{"formula": "bare GeO2(110) in the rutile structure", "case": "ordered monolayer of the thiol C4H10S (R-SH → RS* + H*, R = butyl, H* on a surface anion), molecular coverage 2.8 nm⁻², 1 per periodic cell", "xc": "rev-vdW-DF2", "remark": "not checked against measurements; sensitive to the slab's thickness", "energy change per molecule on reaction of the gas with the uncoated surface (negative if energy is released) [eV]": -1.74, "area-normalized reaction energy with respect to the uncoated substrate and the vapor (negative values favorable) [eV/nm²]": -4.9}
{"formula": "pristine (100) face of MgO", "case": "ordered monolayer of the phosphonic acid C10H6F17O3P (R-PO(OH)2 → RPO3H* + H*, R = 1H,1H,2H,2H-perfluorodecyl, H* on a surface anion), molecular coverage 3.25 nm⁻², 2 per periodic cell", "xc": "rev-vdW-DF2", "remark": "not checked against measurements", "energy change per molecule on reaction of the gas with the uncoated surface (negative if energy is released) [eV]": -2.87, "area-normalized reaction energy with respect to the uncoated substrate and the vapor (negative values favorable) [eV/nm²]": -9.3}
{"formula": "pristine (110) face of NiAl", "case": "ordered monolayer of the carboxylic acid C7H5F9O2 (R-COOH → RCOO* + ½ H2, R = 1H,1H,2H,2H-perfluorohexyl), molecular coverage 3.46 nm⁻², 2 per periodic cell", "xc": "BEEF-vdW on rev-vdW-DF2 geometries", "remark": "not checked against measurements", "energy change per molecule on reaction of the gas with the uncoated surface (negative if energy is released) [eV]": -1.73, "WF of the uncoated surface [eV]": 4.91}
{"formula": "pristine Al(111)", "case": "ordered monolayer of the amine C10H6F17N (R-NH2 → RNH2*, R = 1H,1H,2H,2H-perfluorodecyl), molecular coverage 2.9 nm⁻², 1 per periodic cell", "xc": "BEEF-vdW on rev-vdW-DF2 geometries", "remark": "not checked against measurements; a thicker slab binds a little more weakly", "energy change per molecule on reaction of the gas with the uncoated surface (negative if energy is released) [eV]": -1.18}
{"formula": "pristine (10-10) face of GaN", "case": "ordered monolayer of the sulfonic acid C4H10O3S (R-SO3H → RSO3* + H*, R = butyl, H* on a surface anion), molecular coverage 4.06 nm⁻², 2 per periodic cell", "xc": "rev-vdW-DF2", "remark": "not checked against measurements", "energy change per molecule on reaction of the gas with the uncoated surface (negative if energy is released) [eV]": -3.70, "area-normalized reaction energy with respect to the uncoated substrate and the vapor (negative values favorable) [eV/nm²]": -15.0}
{"formula": "bare anatase TiO2(101)", "case": "ordered monolayer of the thiol C6HF5S (R-SH → RS* + H*, R = pentafluorophenyl, H* on a surface anion), 2.58 molecules per nm², 1 per cell", "xc": "BEEF-vdW on rev-vdW-DF2 geometries", "remark": "not checked against measurements", "energy change per molecule on reaction of the gas with the uncoated surface (negative if energy is released) [eV]": -0.68}
{"formula": "pristine (110) face of RuAl", "case": "ordered monolayer of the carboxylic acid C12H24O2 (R-COOH → RCOO* + ½ H2, R = undecyl), molecular coverage 5.32 nm⁻², 2 per periodic cell", "xc": "r²SCAN+rVV10 on rev-vdW-DF2 geometries", "remark": "not checked against measurements; r2SCAN+rVV10's magnetism here may be an artefact", "energy change per molecule on reaction of the gas with the uncoated surface (negative if energy is released) [eV]": -2.30, "WF of the uncoated surface [eV]": 4.81}
{"formula": "pristine Co(0001)", "case": "ordered monolayer of the carboxylic acid C12H22O2 (R-COOH → RCOO* + ½ H2, R = undec-10-enyl), molecular coverage 3.81 nm⁻², 1 per periodic cell", "xc": "r²SCAN+rVV10 on rev-vdW-DF2 geometries", "remark": "not checked against measurements", "energy change per molecule on reaction of the gas with the uncoated surface (negative if energy is released) [eV]": -1.93, "WF of the uncoated surface [eV]": 5.12}
{"formula": "bare Au(111)", "case": "ordered monolayer of the alkyne C8H6 (R-C≡CH → RCC* + ½ H2, R = phenyl), 4.58 molecules per nm², 2 per cell", "xc": "optB88-vdW on rev-vdW-DF2 geometries", "remark": "not checked against measurements; without the herringbone reconstruction", "energy change per molecule on reaction of the gas with the uncoated surface (negative if energy is released) [eV]": -0.29}
{"formula": "pristine (10-10) face of AlN", "case": "ordered monolayer of the carboxylic acid C13H10O2 (R-COOH → RCOO* + H*, R = biphenyl-4-yl, H* on a surface anion), molecular coverage 2.59 nm⁻², 2 per periodic cell", "xc": "r²SCAN+rVV10 on rev-vdW-DF2 geometries", "remark": "not checked against measurements", "energy change per molecule on reaction of the gas with the uncoated surface (negative if energy is released) [eV]": -5.44}
{"formula": "uncoated hexagonal La2O3 (0001)", "case": "ordered monolayer of the phosphonic acid C18H39O3P (R-PO(OH)2 → RPO3H* + H*, R = octadecyl, H* on a surface anion), molecular coverage 2.99 nm⁻², 2 per periodic cell", "xc": "BEEF-vdW on rev-vdW-DF2 geometries", "remark": "not checked against measurements; protons moved, so the layer isn't quite the equation's product; includes a rearrangement of the surface", "energy change per molecule on reaction of the gas with the uncoated surface (negative if energy is released) [eV]": -4.23}
{"formula": "pristine Rh(111)", "case": "ordered monolayer of the phosphonic acid C10H6F17O3P (R-PO(OH)2 → RPO3* + H2, R = 1H,1H,2H,2H-perfluorodecyl), molecular coverage 2.3 nm⁻², 1 per periodic cell", "xc": "rev-vdW-DF2", "remark": "not checked against measurements", "energy change per molecule on reaction of the gas with the uncoated surface (negative if energy is released) [eV]": -1.38, "area-normalized reaction energy with respect to the uncoated substrate and the vapor (negative values favorable) [eV/nm²]": -3.2, "WF of the uncoated surface [eV]": 5.46}
{"formula": "bare Ag(111)", "case": "ordered monolayer of the amine C12H27N (R-NH2 → RNH2*, R = dodecyl), 3.97 molecules per nm², 2 per cell", "xc": "optB88-vdW on rev-vdW-DF2 geometries", "remark": "not checked against measurements", "energy change per molecule on reaction of the gas with the uncoated surface (negative if energy is released) [eV]": -1.85}
{"formula": "bare WC(0001), ending in W", "case": "ordered monolayer of the thiol C6H6S (R-SH → RS* + ½ H2, R = phenyl), 4.55 molecules per nm², 2 per cell", "xc": "rev-vdW-DF2", "remark": "not checked against measurements", "energy change per molecule on reaction of the gas with the uncoated surface (negative if energy is released) [eV]": -2.72, "area-normalized reaction energy with respect to the uncoated substrate and the vapor (negative values favorable) [eV/nm²]": -12.4, "WF of the uncoated surface [eV]": 5.12}
{"formula": "pristine Pt(111)", "case": "ordered monolayer of the phosphonic acid C11H23O3P (R-PO(OH)2 → RPO3H* + ½ H2, R = undec-10-enyl), molecular coverage 3.75 nm⁻², 1 per periodic cell", "xc": "optB88-vdW on rev-vdW-DF2 geometries", "remark": "not checked against measurements", "energy change per molecule on reaction of the gas with the uncoated surface (negative if energy is released) [eV]": -2.09}
{"formula": "pristine Ir(111)", "case": "ordered monolayer of the sulfonic acid C6H6O3S (R-SO3H → RSO3* + ½ H2, R = phenyl), molecular coverage 5.24 nm⁻², 2 per periodic cell", "xc": "rev-vdW-DF2", "remark": "not checked against measurements; a thicker slab probably binds a little more strongly", "energy change per molecule on reaction of the gas with the uncoated surface (negative if energy is released) [eV]": -1.21, "area-normalized reaction energy with respect to the uncoated substrate and the vapor (negative values favorable) [eV/nm²]": -6.3}